Calculated properties

We ran DD-PBE0 on HSE06 geometries on interstitial Fe in α-Al2O3 (space group R-3c) (charge -1, spin 1/2, about C1 symmetry, nucleus: Al with 6 O at 1.84 to 1.98 Å and 1 Fe at 2.26 Å, 2.26 Å from the atom with the most spin) (remark: this charge is never the stable one; the isotropic part lacks core polarization) and found that its ²⁷Al isotropic hyperfine coupling constant is -19.4 MHz and its b(²⁷Al) = (A_∥ − A_iso)/2 is 2.01 MHz.

We ran DD-PBE0 on HSE06 geometries on interstitial N in wurtzite AlN (space group P63mc) (charge +1, spin 1, about Cs symmetry, nucleus: Al with 4 N at 1.85 to 1.92 Å, 1.92 Å from the atom with the most spin) (remark: the isotropic part lacks core polarization) and found that its ²⁷Al isotropic hyperfine coupling constant is 20.0 MHz and its b(²⁷Al) = (A_∥ − A_iso)/2 is 4.32 MHz.